Computed values

When zirconium manganese antimonide (Zr5MnSb3) in P63/mcm, hexagonal (spins ferromagnetic) is calculated with MS-B86bl, the calculated band-gap energy is 0.00 eV.

When lead indium oxide (Pb3In2O6) in I4/mmm, tetragonal is calculated with AM05, the calculated band-gap energy is 1.35 eV.

We ran mTASK on PdNb2S6 in C2/m and found that its calculated band-gap energy is 0.00 eV.

We ran HISS on Pt2TaSe3Te3 in Cm, monoclinic and found that its calculated band-gap energy is 0.00 eV.

We ran r2SCAN meta-GGA on Nb10Pb7 in P-31m (-2.4% biaxial strain in the (0001) plane, other dimensions held) and found that its calculated band-gap energy is 0.00 eV.

We ran LAK on niobium silicide (Nb3Si2) in P4/mbm, tetragonal (+1.6% biaxial strain in the (100) plane) and found that its calculated band-gap energy is 0.00 eV.

When Sn3Ge3STe5 in Cm, monoclinic is calculated with r2SCAN meta-GGA, the calculated band-gap energy is 0.36 eV.

We ran DFT-LDA on Ge2SiC in R-3m, rhombohedral (at 2 GPa) and found that its calculated band-gap energy is 0.00 eV.

We ran r2SCAN meta-GGA on radium iridium platinum selenide (RaIrPtSe6) in P312, trigonal and found that its calculated band-gap energy is 0.00 eV.

When Sr2PdH4 in I4/mmm is calculated with PBEsol0, the calculated band-gap energy is 2.01 eV.

When CrRu2 intermetallic in C2/m, monoclinic (+2.4% biaxial strain in the (001) plane) is calculated with rMGGAC, the calculated band-gap energy is 0.00 eV.

When YScCu2O4 in P-3m1 (-1.2% biaxial strain in the (0001) plane) is calculated with HSE06 hybrid DFT, the calculated band-gap energy is 3.96 eV.

We ran evGW0@r2SCAN on ZnPb3SSe3 in Amm2, orthorhombic (at 0.5 GPa) and found that its calculated band-gap energy is 0.92 eV.

When mercury cadmium selenide (HgCdSe2) in P3m1, trigonal is calculated with HSE06 hybrid DFT, the calculated band-gap energy is 0.47 eV.

We ran SCAN+rVV10 on FePt6Ni intermetallic in P4/mmm, tetragonal (-1% biaxial strain in the (001) plane) and found that its calculated band-gap energy is 0.00 eV.

When ferric arsenate in C2, monoclinic is calculated with LC-ωPBE, the calculated band-gap energy is 9.93 eV.

We ran HSE03 on lutetium scandium niobium silicide (LuScNb2Si2) in Pmma, orthorhombic and found that its calculated band-gap energy is 0.00 eV.

When LiAu2Al intermetallic in Fm-3m, cubic is calculated with LDA (VWN)+SOC, the calculated band-gap energy is 0.00 eV.

We ran PBEsol+DMFT on 1T-VSeS and found that its calculated band-gap energy is 0.00 eV.

When Zn2MnBa2As2O2 in I4/mmm, tetragonal (spins alternating (001) planes) is calculated with N12, the calculated band-gap energy is 0.00 eV.

We ran MS2 on MgScHf intermetallic in I4mm, tetragonal and found that its calculated band-gap energy is 0.00 eV.

When UV2 intermetallic in Fd-3m, cubic (+1.5% uniaxial strain along [001]) is calculated with PBEsol+SOC, the calculated band-gap energy is 0.00 eV.

When Au2HgSiS3Se in Cm is calculated with BEEF-vdW (remark: doubtful: it relaxed to a cell whose proportions differ from the given one's by over 8%), the calculated band-gap energy is 0.64 eV.

When D022 TiAl3 in I4/mmm is calculated with DFT (PBEsol), the calculated band-gap energy is 0.00 eV. In the lab, TiAl3 (phase not stated) shows a band gap of 0 eV (metallic, no gap).

When aluminum zirconium carbide (Al4Zr2C5) in R-3m, rhombohedral (+1% uniaxial strain along [1-100]) is calculated with DFT (PBEsol), the calculated band-gap energy is 0.00 eV.

We ran HSE06 hybrid DFT on SbGaNAs in Pmm2 and found that its calculated band-gap energy is 0.00 eV.

We ran HSE06+D3 on Ga4Te2SeS in Pm, monoclinic (+1% uniaxial strain along [010]) and found that its calculated band-gap energy is 1.09 eV.

We ran MS-PBEl on molybdenum chromium aluminum carbide (Mo3CrAl2C2) in P3m1, trigonal and found that its calculated band-gap energy is 0.00 eV.

We ran r2SCAN+SOC on scandium gold zinc germanide (Sc3Au2Zn2Ge2) in Cm, monoclinic and found that its calculated band-gap energy is 0.00 eV.

We ran CAM-B3LYP on KHgNO3Cl2 in P63/mmc and found that its calculated band-gap energy is 8.11 eV.

When SiH2ClI in Pna21, orthorhombic is calculated with DD-RSH-CAM, the calculated band-gap energy is 7.07 eV.

We ran HSE06 hybrid DFT on Ag3K3SbAs in R3m, rhombohedral (at 4.5 GPa) and found that its calculated band-gap energy is 1.55 eV.